According to PET-OMat-S+D3(BJ) (machine-learned potential), gallium substituting for aluminum in sodium tetraiodoaluminate (I-4) (1 out of 8) has an energy of substitution of 0.7 eV.
At the hybrid DFT (HSE06) level, Hf2ZrNi (P4/mmm) shows a density of states within about 0.2 eV of the Fermi energy of 0.748 states/eV per atom and a mean Fermi speed of 3.558 10⁵ m/s.
At the r²SCAN+D3(BJ) level, MoYN<sub>3</sub> (Pmc2<sub>1</sub>) shows a hole effective mass (harmonic mean over directions) of 1.100 m0.
According to SOGGA, a neutral ruthenium-on-aluminum antisite defect in Al<sub>4</sub>NiPt<sub>2</sub>Ru (I4/mmm) (32-atom host supercell, chemical potentials taken from the elemental phases) (remark: doubtful: it includes the strain energy of another functional's geometry) has a formation energy E<sub>f</sub> of 2.3 eV.
According to PET-MAD-S 1.6 (machine-learned potential), the (110) facet of Al<sub>3</sub>Rh<sub>2</sub>Ir (P4/mmm) (8.4 Å thick film) has a surface energy σ of 2.1 J/m².
According to SevenNet-l3i5 (machine-learned potential), the (100) facet of palladium silicide (P4/nmm) (7.4 Å thick film) has a surface energy σ of 1.0 J/m².
At the GW (G₀W₀@r²SCAN) level, a neutral oxygen-site vacancy (site 2 of 3) in ordered Ge<sub>0.2</sub>Si<sub>0.8</sub>O<sub>2</sub> (F222) (cell size N<sub>atoms</sub> = 30) shows a calculated width of the largest electronic gap close to E<sub>F</sub> of 8.555 eV and a calculated E<sub>LUMO</sub> − E<sub>HOMO</sub> of 8.555 eV.
At the DFT (r2SCAN) level, the (100) facet of In<sub>2</sub>Ni (Fddd) (7.9 Å thick film) shows an average distance from each atom to its closest neighbor of 2.569 Å, a slab thickness between the outermost nuclei of 6.565 Å and a minimum distance between any two atoms of 2.489 Å.
At the DFT-PBEsol level, a neutral aluminum-on-silver antisite defect (site 3 of 3) in AlIn<sub>3</sub>Ag<sub>4</sub>Sr<sub>2</sub> (P-4m2) (30-atom host supercell, chemical potentials taken from the elemental phases) shows a formation energy E<sub>f</sub> of 0.1 eV.
According to MVS, the (110) facet of SnLi<sub>2</sub>K<sub>2</sub>Te<sub>4</sub> (Fmm2) (17.3 Å thick film) has an electron affinity (EA) of 4.0 eV.
According to hybrid DFT (HSE06), the (110) surface of V5Sb4 (I4/m) (13.8 Å film) has a calculated electronic band gap of 0.0 eV.
At the DFT-PBEsol level, the (11-20) facet of CoLa<sub>2</sub>Ba (P-3m1) (8.1 Å thick film) shows a density of states within about 0.2 eV of the Fermi energy of 1.305 states/eV per atom.
At the DFT-PBEsol level, the (010) surface of CsHgBrI2 (P21/m) (10.1 Å film) shows a calculated electronic band gap of 2.1 eV.
At the DFT (r2SCAN) level, a slab model of the (11-20) surface of ruthenium monoboride (ca. 7 Å thick, outermost ruthenium exchanged for osmium) shows a density of states within about 0.2 eV of the Fermi energy of 0.548 states/eV per atom.
At the DFT-PBEsol level, ZrAl2Si (I4/mmm) (remark: without LO-TO splitting) shows a highest optical phonon frequency at Γ of 338 cm-1.
According to hybrid DFT (HSE06), Cd substituting for Ag (site 3 of 3) in AuAg5In2 (Pbam) (1 in 20) (remark: doubtful: it includes the strain energy of another functional's geometry) has an energy of substitution of 0.0 eV.
At the PET-MAD-S 1.6 (machine-learned potential) level, the (010) facet of Cd<sub>5</sub>SSe<sub>2</sub>Te<sub>2</sub> (Cm) (4.4 Å thick film) shows a surface energy σ of 0.3 J/m².
At the r²SCAN+SOC level, the (001) facet of In<sub>2</sub>IrLa (Cmcm) (8.1 Å thick film) (remark: doubtful: it includes the strain energy of another functional's geometry) shows a surface energy σ of 1.1 J/m².
At the HSE06+D3(BJ) level, trigonal HfS₆SnTi (P3m1, No. 156) shows a calculated width of the largest electronic gap close to E<sub>F</sub> of 1.262 eV and a calculated E<sub>LUMO</sub> − E<sub>HOMO</sub> of 1.262 eV.
According to r²SCAN+rVV10, a neutral sulfur-on-germanium antisite defect (site 4 of 8) in Ge<sub>8</sub>SSe<sub>3</sub>Te<sub>4</sub> (Pm) (32-atom host supercell, chemical potentials taken from the elemental phases) has a formation energy E<sub>f</sub> of 0.8 eV.
At the MS0 level, the (010) surface of TiWO5 (Cm) (9.4 Å film) (remark: doubtful: it includes the strain energy of another functional's geometry) shows a surface energy σ of 0.8 J/m².
At the DFT-PBEsol level, germanium substituting for phosphorus (next to 6 Nb) in Nb<sub>5</sub>Ta<sub>3</sub>As<sub>3</sub>P<sub>5</sub> (P1) (1 out of 10) shows a density of states within about 0.4 eV of the Fermi energy of 0.312 states/eV per atom.
At the r²SCAN+D3(BJ)-ATM+SOC level, arsenic substituting for selenium (site 9 of 10) in Sn<sub>2</sub>Ti<sub>2</sub>TaSe<sub>10</sub> (P3m1) (1 out of 30) (remark: doubtful: it includes the strain energy of another functional's geometry) shows an energy of substitution of 1.6 eV.
According to PET-OMat-S (machine-learned potential), FeMnTa<sub>2</sub> (Fm-3m) has a K<sub>0</sub> of 210 GPa.